First-principles data

Li2FeF4 [Cmmm] by r2SCAN+U => ρ 3.59 g cm⁻³, formation energy ΔEcp relative to the most competing phases 109 meV per atom
ZnHfN2 [Pna21] by r²SCAN => ρ 8.44 g cm⁻³, cohesive energy (E_coh) 5.47 eV atom⁻¹
Mn2RuAl2Ge [P4/mmm] by r²SCAN => ρ 6.79 g cm⁻³, formation energy ΔEcp relative to the most competing phases 100 meV per atom, cohesive energy (E_coh) 4.35 eV atom⁻¹, density of states at the Fermi energy 0.34 per eV per atom
cubic Pd₂TiMg₃ [No. 227] by r²SCAN => ρ 5.11 g cm⁻³, formation energy ΔEcp relative to the most competing phases 14 meV per atom, density of states at the Fermi energy 0.54 per eV per atom
zincblende AlP [No. 216] by r2SCAN+rVV10 => ρ 2.35 g cm⁻³, formation energy ΔEcp relative to the most competing phases -561 meV per atom, cohesive energy (E_coh) 4.37 eV atom⁻¹ [measured: density = 2.4 g/cm³ (cubic, 300 K), cohesive energy = 4.26 eV per atom]
monoclinic CoZnAg₂S₃ [No. 6] by r2SCAN+rVV10 => ρ 5.90 g cm⁻³, formation energy ΔEcp relative to the most competing phases 73 meV per atom, cohesive energy (E_coh) 3.62 eV atom⁻¹, density of states at the Fermi energy 0.04 per eV per atom
tetragonal Pb₂Ra₅Te₄ [No. 139] by optB86b-vdW => ρ 6.99 g cm⁻³, formation energy ΔEcp relative to the most competing phases 34 meV per atom, density of states at the Fermi energy 0.24 per eV per atom
orthorhombic NiBa₃Te₄ [No. 63] by r²SCAN => ρ 5.26 g cm⁻³, formation energy ΔEcp relative to the most competing phases 26 meV per atom, cohesive energy (E_coh) 4.09 eV atom⁻¹, density of states at the Fermi energy 0.23 per eV per atom